## bare (110) face of GaAs, surface As atom (bonded to H and 3 Ga; 0.4 Å below the adsorbate-free surface's top heavy atom) beside the adsorbed product of the step H2 → H* + H* (H2 dissociates at a bond to H), coverage 0.74 per nm²
HSE06 ΔSCF on r2SCAN+rVV10 geometries results
remark: its lab check passed, but had no case like this; its calibration, in a metal, may not carry over; the product may have lower forms
BE(As 3d5/2) relative to E_vac of the surface prior to adsorption (single-line experimental calibration): 46.42 eV

## bare (110) face of In0.5Ga0.5As, surface As atom (bonded to 2 In, and to O of the adsorbate; 0.2 Å above the adsorbate-free surface's top heavy atom) beside adsorbed atomic O, coverage 0.69 per nm²
PBEsol ΔSCF on r2SCAN+rVV10 geometries results
remark: its lab check passed, but had no case like this; the alloy is an ordered stand-in; its calibration, in a metal, may not carry over; a bond of the surface opens
BE(As 3d5/2) relative to E_vac of the surface prior to adsorption (single-line experimental calibration): 46.16 eV